Simulation summary

Calculations on the (100) monoclinic SnHfS₄ surface (P2₁, no. 4) (thickness t = 6.2 Å) with PBEsol yield a mean distance to the nearest neighbour of 2.390 Å, a distance between the film's outermost nuclei of 5.586 Å and a shortest distance between two atoms of 2.354 Å.